rev-vdW-DF2 predicts that atomic Si adsorbed on Si-terminated tetragonal WSi2(112) precovered with 14.5 Si per nm² (in-plane cell area 1.24 nm²) (remark: the search may have missed a lower arrangement of the layer) has a shortest Si(adsorbate)–Si(surface) bond length of 2.30 angstrom. ωB97M-V/SMD//B3LYP-D4 gives the aqueous reaction Si(OH)2F-NHSiH3 + HF + H3PO4 (Si–N cleavage, silicon nitride cluster model) (3 extra explicit H2O, [preassociated etchant] = 1 M, associative mechanism) (remark: this method missed its lab check; the change with temperature is unreliable; ωB97M-V's Si-N barriers are far below those from measured etch rates) a largest free energy barrier at 80 °C measured from the reactants or any preceding minimum of 63.4 kJ/mol, a log10 of the reaction rate per bond in 1/s from the Eyring equation at 80 °C with the preassociated etchant complex at 1 M of 3.5, a largest free energy barrier at 160 °C measured from the reactants or any preceding minimum of 82.1 kJ/mol and a log10 of the reaction rate per bond in 1/s from the Eyring equation at 160 °C with the preassociated etchant complex at 1 M of 3.1. RPBE//rev-vdW-DF2 gives the reaction RhF6* → RhF5* + F* on Rh(111) precovered with 11.9 Al per nm² (1.01 nm² cell) (remark: it may split as it lands; the search may have missed a lower arrangement of the layer; further bonds break past the saddle) an ETS − EIS, with the adsorbed reactant as initial state of 0.05 eV. PBEsol on HSE06 geometries gives Co on Sn's site in rutile SnO2 (P42/mnm) (charge 0, spin 1/2, about D2h symmetry, nucleus: Sn with 6 O at 2.06 to 2.09 Å, 3.68 Å from the atom with the most spin, mean of 4 alike) (remark: the isotropic part lacks core polarization) an isotropic component of the tin-119 hyperfine tensor of 0.44 MHz and an anisotropic part (A∥ − a)/2 of the ¹¹⁹Sn hyperfine interaction of -0.25 MHz. rev-vdW-DF2 gives an ordered monolayer of the phosphonic acid C10H6F17O3P (R-PO(OH)2 → RPO3H* + H*, R = 1H,1H,2H,2H-perfluorodecyl, H* on a surface anion) on bare β-Ga2O3(010) (1.46 molecules per nm², 1 per cell) (remark: this kind of calculation missed its lab check; such tilts were far too large; protons moved, so the layer isn't quite the equation's product) a θ_tilt of the chains (vs surface normal) of 75 degrees. HSE06 gives the Fe_Si defect in 3C-silicon carbide (F-43m, no. 216) (total magnetization (μB): 4 for q = 0, 5 for q = -1) a ΔQ in the one-dimensional configuration coordinate diagram (0/-1) of 0.62 amu^½ Å and a largest atomic displacement between the 0 and -1 charge states of 0.05 angstrom. transition-state theory on HSE06-D3(BJ)//r²SCAN+rVV10 predicts that the ligand transfer F* + AlCl3 → Cl* + AlFCl2, which hands Cl to a top Si atom (originally bonded to 3 O and 1 F) on a-SiO2 surface, F surface density 4.1 nm⁻² (surface area of 1.45 nm² per cell) (remark: r2SCAN+rVV10 missed its lab check on barriers; a higher saddle may lie on the way; one patch of a glass that a learned potential made; the products lie above the transition state; the surface is metastable, as it has a lower form) has a log10 of the rate per vacant site in s⁻¹ for barrier crossing from the gas phase, 1 Torr and 150 °C of -2.1, a log10 of the rate per vacant site in s⁻¹ for barrier crossing from the gas phase, 1 Torr and 250 °C of -1.5, a log10 of the rate per vacant site in s⁻¹ for barrier crossing from the gas phase, 1 Torr and 350 °C of -1.1, a log10 of the surface reaction rate constant in s⁻¹ at 150 °C, from the adsorbed state of -1.0, a log10 of the surface reaction rate constant in s⁻¹ at 250 °C, from the adsorbed state of 1.6 and a log10 of the surface reaction rate constant in s⁻¹ at 350 °C, from the adsorbed state of 3.3. r2SCAN predicts that K migration by the vacancy mechanism in Ni3Si (Pm-3m) (on Ni's site, paired with a vacancy of Ni) (remark: not checked against measurements; activation energies built on it missed their lab check) has a migration barrier in all three dimensions of 2.52 eV and a highest transition-state energy among the impurity hops, referenced to the ground-state impurity–vacancy complex of 2.52 eV. r2SCAN gives F on O's site next to Si on Y's site in cubic Y2O3 (Ia-3) (charge -1, C1 symmetry, atom: the defect's Si, with 2 O as neighbours) a single-atom spring constant k_max along the stiffest direction with all other atoms clamped of 24.6 eV/Å², a self-force constant along the middle principal axis with the rest of the lattice frozen of 19.1 eV/Å² and a smallest eigenvalue of the on-site force-constant matrix with all other atoms held fixed of 4.32 eV/Å². r²SCAN ΔSCF on r²SCAN+rVV10 geometries predicts that a C atom (in C2H5Zn; bonded to 3 H and C) of the adsorbed product of the step ZnEt2 → ZnEt* + Et* on pristine InAs (110) facet (coverage = 0.64/nm2) (remark: not checked against measurements; the product may have lower forms) has a core-level C 1s binding-energy shift relative to C bonded to 3 H and C in gaseous ZnEt2 of -0.78 eV, an initial-state part of the C 1s shift (relative to C bonded to 3 H and C in gaseous ZnEt2) of 0.65 eV and a ΔEFS(C 1s) relative to C bonded to 3 H and C in gaseous ZnEt2 of -1.43 eV. HSE06 gives the Mn_Zr defect in monoclinic zirconium dioxide (total magnetization (μB): 1 for q = +2, 2 for q = +1) (remark: the spin is unsure; may be a broken-symmetry spin state; the host also self-traps holes; such energies were too low in their lab check) a vertical optical ionization energy, hole to the valence band, initial charge state +2 of 1.43 eV. HSE06 predicts that polar orthorhombic (Pca21) HfO2 with Ba on 6.25% of the cation sites and Nb on 12.5% of the cation sites (stress-free, one quasi-random Hf26Nb4Ba2O64 cell, single domain, axis 1 the long one and 3 along the polarization as counted from fluorite) (remark: not checked against measurements) has a C11 of 240 GPa, a C22 of 339 GPa, a C33 of 319 GPa, a C23 of 98 GPa, a C13 of 51 GPa and a C12 of 84 GPa. RPBE-D3//r²SCAN+rVV10 predicts that EtOH adsorbed on bare tetragonal SrTiO3(001), TiO2-ended (coverage 0.83 per nm², intact) (remark: the real surface's reconstruction is left out) has an adsorption energy E_ads (negative = exothermic) of -1.01 eV. LAK on r²SCAN geometries gives ZnO:V (P63mc, [V] = 2.6×10²¹ cm⁻³, 6.25% of Zn sites) (regularly spaced neutral dopants, constrained to the pristine r2SCAN cell, no SO coupling) (remark: not checked against measurements; one dopant per cell can't show mixed charge states) a n/ND of 1. HISS gives the V_As defect in cubic aluminum arsenide (total magnetization (μB): 0 for q = +1, 1 for q = 0) (remark: one charge is never the lowest (negative U); the carrier changes its orbital on the way; from an extrapolated curve; such barriers missed their lab check, and real ones can be far lower) a ΔEb for electron capture, q = +1 (classical, from potential energy curves along the configuration coordinate) of 0.01 eV and a ΔEb for hole capture, q = 0 (classical, from potential energy curves along the configuration coordinate) of 0.53 eV. DD-r²SCAN predicts that the Au_Zn defect in zincite (zinc oxide) (lowest-energy configuration for each charge state) (remark: not checked against measurements) has a lowest principal value of the elastic dipole tensor for q = +1, EF = E_VBM (positive = expansive) of 4.9 eV, a second-largest principal value of the elastic dipole tensor Pij at q = +1 with the Fermi level at the valence band edge (positive sign for expansion) of 11.1 eV and a P1 in the +1 charge state for EF = Ev (elastic dipole principal values ordered P1 ≥ P2 ≥ P3, positive for dilatation of the crystal) of 18.5 eV. r²SCAN+rVV10 predicts that perovskite SrTiO3 with 4 Ba for Sr in 8 formula units (one quasi-random cell, (110) film at 0% biaxial strain, space group Cc) (remark: not checked against measurements; for one orientation of the dopants) has an effective coordination number (ECoN) of Ba of 11.9, a greatest distance of any Ba atom from its ideal site of 0.07 angstrom, an average length of the bonds to titanium of 1.955 angstrom, a d_min of Ti bonds of 1.878 angstrom, an effective coordination number (ECoN) of Ti of 5.6 and a greatest distance of any Ti atom from its ideal site of 0.15 angstrom. HSE06 gives the Mo_i defect in Al7BN8 (Cm, no. 8) (atomically ordered alloy) a nearest-neighbor Mo-B distance (charge state -1) of 1.82 angstrom, a nearest-neighbor Mo-B distance (charge state -2) of 1.85 angstrom and a nearest-neighbor Mo-B distance (charge state -3) of 1.88 angstrom. binary-encounter-Bethe (BEB) theory on G0W0 levels//ωB97X-D3(BJ) predicts that gaseous ZrCpH (name: (cyclopentadienyl)hydridozirconium) (remark: not checked against measurements) has a σ_max (total electron-impact ionization) of 18.7 Å² and an electron kinetic energy at the ionisation cross-section peak (E_peak) of 65 eV. HSE06 predicts that an O vacancy near the interface of HfO2/SiO2 on Si(001) (0.8 Å into the amorphous SiO2 from interface 3, the second interface of SiO2 with HfO2, at a site bonded to 2 Hf + 1 Si) (remark: one site in one model; a metastable level; not converged with the cell's size; this method missed its lab check) has a Fermi energy relative to the Si VBM at which charge states +2 and +1 are equally stable of 0.51 eV, a thermodynamic transition level (+2/+1), energy below the conduction band minimum of Si of 0.62 eV, an E(+2/+1) − EV, with EV of amorphous HfO2 of 3.72 eV, a thermodynamic transition level (+2/+1), energy below the conduction band minimum of amorphous HfO2 of 1.83 eV, an E(+2/+1) − EV, with EV of amorphous SiO2 of 4.35 eV and a thermodynamic transition level (+2/+1), energy below the conduction band minimum of amorphous SiO2 of 3.12 eV. r2SCAN gives the Cu(111)/Si-terminated 3C-SiC(111) coincidence interface containing B (areal solute density 1/0.72 nm⁻², commensurate 13:9 surface cells, θ = 13.9°, ε(SiC) = -1.4%, -1.4%) (remark: this method missed its lab check; an idealized interface, with no sites tried inside the SiC; the conductor would break within itself first; includes a transfer of charge that parted faces wouldn't have) a change in ideal work of separation per segregant atom, Rice-Wang thermodynamic model, segregant on the SiC fracture surface (negative if embrittling) of -1.31 eV and a change in interfacial work of separation ΔW_sep per area, solute on the SiC side after fracture of -0.29 J m⁻². r2SCAN gives vacancy-mediated Re diffusion in tantalum diboride (TaB2) (P6/mmm, no. 191) (substituting for Ta, as a complex with a vacant Ta site) a net Bader charge of the Re atom in the transition state of 0.18 e, a local magnetic moment on Re in the transition state of 0 Bohr magnetons, a relaxation volume at the saddle point of 3.9 Å3, a shortest Re-B interatomic distance at the saddle point of 2.16 angstrom and a shortest Re-Ta interatomic distance at the saddle point of 2.58 angstrom. r²SCAN+rVV10//rev-vdW-DF2 gives the reaction Si2H6* → 2 SiH3* on Si-terminated NbSi2(10-12) precovered with 7.8 CH3O per nm² (1.53 nm² cell) (remark: the same calculation in rev-vdW-DF2 missed its lab check on clean surfaces' barriers; the surface itself rearranges; an adsorbed state may be short-lived; it may split as it lands; the barrier may be too low, as DFT didn't follow the whole path) an ETS − EIS, with the adsorbed reactant as initial state of 3.01 eV. PBEsol ΔSCF on r²SCAN+rVV10 geometries gives an O atom (in ClMoO2; bonded to Mo, and to Cu of the surface) of the adsorbed product of the step MoO2Cl2 → MoO2Cl* + Cl* on uncovered (110) face of copper (coverage = 0.93/nm2) (remark: its lab check passed, but had no case like this; not fully relaxed in its magnetic state; the product may have lower forms) a BE(O 1s) relative to the Fermi edge with single-line experimental calibration of 530.42 eV. harmonic transition-state theory on rev-vdW-DF2 predicts that the dissociation step *MoO(OH)I2 → *MoOI2 + *OH on the (111) facet of Mo (remark: this method missed its lab check on barriers) has a base-10 logarithm of the forward reaction rate constant in s⁻¹ at 200 °C of 10.4, a base-10 logarithm of the forward reaction rate constant in s⁻¹ at 300 °C of 11.0 and a base-10 logarithm of the forward reaction rate constant in s⁻¹ at 400 °C of 11.4. PBEsol + Landauer transport predicts that Ag replacing Ti at the (113) twin boundary of C54-type TiSi2 (2.79 solute atoms per square nanometre, a-axis shortest, c-axis longest) (remark: the same calculation in r2SCAN missed its lab check on pure metals' clean boundaries; may not be converged) has an impurity-induced excess boundary resistance (resistance × area) of 0.32 fΩ m², a RA of 1.98 fΩ m², a 1 − T̄ (T̄ = mean electron transmission probability) of 54.2 % and a Landauer–Büttiker conductance per unit area of 0.2744 ×10¹⁵ S/m². ωB97M-V/SMD//B3LYP-D4 with no outer waters predicts that the [Te(C2HO4)(OH)3] species in an aqueous medium (seesaw, singlet, ligand bound by 1 carboxyl O, protonated at carboxyl O; ligand, in any protonation state: oxalate) has an IAO charge on Te of 2.14 e, an oxalate group charge from IAO analysis of -0.72 e, a mean partial charge per coordinated hydroxide in the intrinsic atomic orbital basis of -0.47 e and an intrinsic atomic orbital (IAO) charge of the most positive hydrogen of 0.435 e. r²SCAN-D4/SMD//B3LYP-D4 gives B–O bond cleavage in B(OH)2-OSi(OH)3 (a borosilicate glass cluster model) by OH⁻ in aqueous solution (explicit solvation by 2 further H2O, 1 mol dm⁻³ etchant, by an associative mechanism) (remark: this method missed its lab check) a Gibbs free energy of the reactant complex relative to the separated reactants at 25 °C of -42.6 kJ/mol, a relative Gibbs energy of TS1 (B-O formation, 25 °C, separated reactants taken as zero) of 2.0 kJ/mol, a Gibbs free energy of the first intermediate (adduct) relative to the separated reactants at 25 °C of -0.4 kJ/mol, a Gibbs free energy of the second intermediate (adduct) relative to the separated reactants at 25 °C of -40.9 kJ/mol, a free energy of the third transition state (B-O bond breaking) with respect to the isolated reactants at 25 °C of 6.1 kJ/mol and a ΔG of the product complex vs. separated reactants (25 °C) of -38.7 kJ/mol. ωB97M-V/SMD//B3LYP-D4 gives the wet-etch step in which HF in water breaks the Si-N bond of the SiCN cluster model SiF3-NHSi(CH3)3 (explicit solvation by 3 further H2O, 1 mol dm⁻³ etchant, by an associative mechanism) (remark: this method missed its lab check) an Eel(INT3, adduct) − Eel(separated reactants) of -131.1 kJ/mol, an electronic energy of the fourth transition state relative to the separated reactants (Si-N breaks and H transfer) of -55.3 kJ/mol and an electronic energy of the post-reaction complex with respect to the separated reactants of -142.1 kJ/mol. HSE06 gives near-interfacial V_O in an amorphous La2O3/HfO2 bilayer, both layers amorphous (within a-HfO2, 4.1 Å beyond interface 2, first shell of 3 Hf) (remark: one site in one model) a net magnetic moment (spin only) in charge state 0 of 0.00 Bohr magnetons and a shortest Hf-Hf distance across the vacancy in charge state 0 of 3.39 angstrom. rev-vdW-DF2 gives an ordered monolayer of the phosphonic acid C10H6F17O3P (R-PO(OH)2 → RPO3H* + ½ H2, R = 1H,1H,2H,2H-perfluorodecyl) on clean Ir(111) single-crystal surface (packing density 3.14 molecules/nm², 2 per supercell) (remark: this kind of calculation missed its lab check) a SAM thickness (uncoated surface's top atom to molecules' top atom, H atoms excluded) of 13.5 angstrom. r²SCAN with HSE06 band edges + a polaron self-interaction correction gives the Sr_Zr defect in ordered Hf0.5Zr0.5O2 (P-1, no. 2) (ordered alloy, under the most favorable growth conditions for the defect, Δμ_Sr = -5.72 eV and Δμ_Zr = -9.04 eV relative to the elemental phases) (remark: not checked against measurements) a formation energy in the -1 charge state with the Fermi level at the valence band maximum of 5.46 eV.